- a-In–Ga–Zn–O with cation ratio In:Ga:Zn = 5:1:3, Zn atom (bonded to 4 O at 1.96 to 2.13 Å), pristine, quenched model 1: LAK on r2SCAN geometries (remark: such values missed their lab check; a learned potential made the glass; the sign means little, as η is near 1) ⁶⁷Zn quadrupolar coupling constant C_Q 16.0 MHz
- amorphous InGaZnO4 (cooled at 270 K/ps), Zn atom (neighbours O at 1.87, 2.10, 2.21 and 2.30 Å; H at 1.67 Å; nearest metal Zn at 2.62 Å; 1.67 Å from the defect) at interstitial H (charge -1; as H on metal; nearest metals Zn at 1.7 Å, Zn at 1.7 Å, Zn at 2.4 Å, Zn at 2.5 Å and Zn at 3.0 Å): LAK on r2SCAN geometries (remark: such values missed their lab check; a learned potential made the glass; usually not the lowest form at this charge; the sign means little, as η is near 1) ⁶⁷Zn quadrupolar coupling constant C_Q -36.8 MHz, ηQ 0.97
- a-In-Zn-O (cation ratio In:Zn = 1:2), Zn atom (bonded to 4 O; 3.30 Å from the defect) at interstitial H (charge -1; as a hydroxyl; nearest metals Zn at 2.5 Å, Zn at 2.5 Å, In at 2.5 Å, Zn at 2.6 Å and Zn at 2.8 Å): LAK on r2SCAN geometries (remark: such values missed their lab check; a learned potential made the glass; metals trap two of the electrons, and in HSE06 such forms are almost never as stable as charge +1) ⁶⁷Zn quadrupolar coupling constant C_Q -7.6 MHz
- a-In–Ga–Zn–O with cation ratio In:Ga:Zn = 1:1:2, Zn atom (bonded to 4 O; 3.07 Å from the defect) at an O vacancy holding one H (charge -1; as H on metal; the missing O was bonded to 2 Ga and 1 Zn; nearest metals In at 1.8 Å, Zn at 2.1 Å, Ga at 2.7 Å, In at 3.0 Å and Ga at 3.1 Å): r2SCAN (remark: such values missed their lab check; a learned potential made the glass; it may ionize in a larger cell; metals trap two of the electrons, and in HSE06 such forms are almost never as stable as charge +1) ⁶⁷Zn quadrupolar coupling constant C_Q -18.3 MHz, ηQ 0.52
- a-In–Ga–Zn–O with cation ratio In:Ga:Zn = 1:1:4, Zn atom (bonded to 4 O; 2.59 Å from the defect) at interstitial H (charge -1; as a hydroxyl; nearest metals In at 2.4 Å, Zn at 2.5 Å, In at 2.6 Å, Zn at 2.6 Å and Ga at 3.5 Å): LAK on r2SCAN geometries (remark: such values missed their lab check; a learned potential made the glass; it may ionize in a larger cell; metals trap two of the electrons, and in HSE06 such forms are almost never as stable as charge +1) ⁶⁷Zn quadrupolar coupling constant C_Q -28.7 MHz
- a-In-Zn-O (cation ratio In:Zn = 1:1), Zn atom (bonded to 4 O; 3.87 Å from the defect) at an O vacancy holding one H (charge -1; as H on metal; the missing O was bonded to 4 In; nearest metals In at 1.9 Å, In at 2.1 Å, In at 2.3 Å, In at 2.6 Å and Zn at 3.1 Å): LAK on r2SCAN geometries (remark: such values missed their lab check; a learned potential made the glass; it may ionize in a larger cell; metals trap two of the electrons, and in HSE06 such forms are almost never as stable as charge +1) ⁶⁷Zn quadrupolar coupling constant C_Q 26.7 MHz
- a-In–Ga–Zn–O with cation ratio In:Ga:Zn = 1:2:1, Zn atom (bonded to 4 O at 1.90 to 2.02 Å), pristine, quenched model 4: HSE06 on r2SCAN geometries (remark: such values missed their lab check; a learned potential made the glass) ⁶⁷Zn quadrupolar coupling constant C_Q 19.4 MHz
- a-In-Zn-O (cation ratio In:Zn = 1:5), Zn atom (bonded to 4 O; 3.22 Å from the defect) at an O vacancy (charge +2; the missing O was bonded to 4 Zn; nearest metals Zn at 1.9 Å, Zn at 2.0 Å, Zn at 2.1 Å, Zn at 2.5 Å and Zn at 2.9 Å): LAK on r2SCAN geometries (remark: such values missed their lab check; a learned potential made the glass) ⁶⁷Zn quadrupolar coupling constant C_Q -16.7 MHz
- a-In–Ga–Zn–O with cation ratio In:Ga:Zn = 1:3:6, Zn atom (neighbours O at 1.88, 1.89 and 1.92 Å; nearest metal Ga at 3.00 Å; 2.76 Å from the defect) at an O vacancy (charge +2; the missing O was bonded to 1 In and 3 Zn; nearest metals Zn at 2.2 Å, In at 2.4 Å, Zn at 2.8 Å, Ga at 3.0 Å and Zn at 3.0 Å): r2SCAN (remark: such values missed their lab check; a learned potential made the glass) ⁶⁷Zn quadrupolar coupling constant C_Q 55.1 MHz, ηQ 0.07
- amorphous Ga-Zn oxide (Ga:Zn = 1:1), Zn atom (bonded to 5 O at 1.90 to 2.37 Å), defect-free, quenched sample 1: HSE06 on r2SCAN geometries (remark: such values missed their lab check; a learned potential made the glass) ⁶⁷Zn quadrupolar coupling constant C_Q -27.4 MHz
- a-In–Ga–Zn–O with cation ratio In:Ga:Zn = 2:1:2, Zn atom (bonded to 4 O and 1 H; to 4 O without the defect; 1.75 Å from the defect) at interstitial H (charge -1; as H on metal; nearest metals Zn at 1.6 Å, Zn at 1.7 Å, Ga at 2.8 Å, Zn at 3.3 Å and Ga at 3.3 Å): LAK on r2SCAN geometries (remark: such values missed their lab check; a learned potential made the glass; usually not the lowest form at this charge) ⁶⁷Zn quadrupolar coupling constant C_Q 21.9 MHz
- a-In–Ga–Zn–O with cation ratio In:Ga:Zn = 5:1:6, Zn atom (bonded to 4 O and 1 H; to 5 O without the defect; 1.77 Å from the defect) at interstitial H (charge -1; as H on metal; nearest metals Zn at 1.7 Å, Zn at 1.8 Å, In at 2.6 Å, In at 2.9 Å and Ga at 3.0 Å): LAK on r2SCAN geometries (remark: such values missed their lab check; a learned potential made the glass; usually not the lowest form at this charge) ⁶⁷Zn quadrupolar coupling constant C_Q 13.5 MHz
- a-In–Ga–Zn–O with cation ratio In:Ga:Zn = 4:2:3, Zn atom (bonded to 4 O; 2.85 Å from the defect) at an O vacancy (charge 0; the missing O was bonded to 3 In; nearest metals In at 1.5 Å, In at 2.1 Å, In at 2.5 Å, Zn at 2.8 Å and Zn at 3.3 Å): LAK on r2SCAN geometries (remark: such values missed their lab check; a learned potential made the glass; the sign means little, as η is near 1) ⁶⁷Zn quadrupolar coupling constant C_Q -15.2 MHz
- a-Ga-Zn-O (cation ratio Ga:Zn = 1:2), Zn atom (with a share of the trapped electrons; neighbours O at 1.95 and 2.09 Å; nearest metal Ga at 2.49 Å; 1.45 Å from the defect) at an O vacancy (charge 0; the missing O was bonded to 1 Ga and 2 Zn; nearest metals Zn at 1.4 Å, Ga at 1.5 Å, Zn at 2.2 Å, Ga at 3.2 Å and Ga at 3.5 Å): HSE06 on r2SCAN geometries (remark: such values missed their lab check; a learned potential made the glass) ⁶⁷Zn quadrupolar coupling constant C_Q 38.3 MHz, ηQ 0.66
- amorphous Ga-Zn oxide (Ga:Zn = 5:1), Zn atom (bonded to 4 O at 1.88 to 2.01 Å), defect-free, quenched sample 1: LAK on r2SCAN geometries (remark: such values missed their lab check; a learned potential made the glass; the sign means little, as η is near 1) ⁶⁷Zn quadrupolar coupling constant C_Q -29.8 MHz
- amorphous In-Ga-Zn oxide (In:Ga:Zn = 2:2:1), Zn atom (neighbours O at 1.90, 2.02, 2.07 and 2.11 Å; nearest metal In at 3.07 Å; 3.83 Å from the defect) at interstitial H (charge +1; as a hydroxyl; nearest metals Ga at 2.2 Å, Ga at 2.5 Å, Ga at 2.7 Å, In at 2.8 Å and Ga at 3.3 Å): LAK on r2SCAN geometries (remark: such values missed their lab check; a learned potential made the glass) ⁶⁷Zn quadrupolar coupling constant C_Q 35.2 MHz, ηQ 0.47
- a-In–Ga–Zn–O with cation ratio In:Ga:Zn = 1:3:2, Zn atom (bonded to 4 O; 3.77 Å from the defect) at an O vacancy holding one H (charge -1; as H on metal; the missing O was bonded to 2 In and 1 Ga; nearest metals Ga at 1.8 Å, In at 1.8 Å, In at 2.0 Å, Ga at 3.2 Å and Ga at 3.2 Å): HSE06 on r2SCAN geometries (remark: such values missed their lab check; a learned potential made the glass; it may ionize in a larger cell; metals trap two of the electrons, and in HSE06 such forms are almost never as stable as charge +1) ⁶⁷Zn quadrupolar coupling constant C_Q 21.4 MHz
- a-In-Zn-O (cation ratio In:Zn = 1:3), Zn atom (bonded to 4 O; to 5 O without the defect; 3.38 Å from the defect) at interstitial H (charge -1; as H on metal; nearest metals Zn at 1.6 Å, Zn at 1.8 Å, In at 2.2 Å, Zn at 2.6 Å and Zn at 3.4 Å): HSE06 on r2SCAN geometries (remark: such values missed their lab check; a learned potential made the glass; usually not the lowest form at this charge; includes a lasting rearrangement of the glass) ⁶⁷Zn quadrupolar coupling constant C_Q -17.6 MHz
- a-Ga-Zn-O (cation ratio Ga:Zn = 1:5), Zn atom (bonded to 4 O at 1.93 to 2.04 Å), pristine, quenched model 1: HSE06 on r2SCAN geometries (remark: such values missed their lab check; a learned potential made the glass) ⁶⁷Zn quadrupolar coupling constant C_Q 21.0 MHz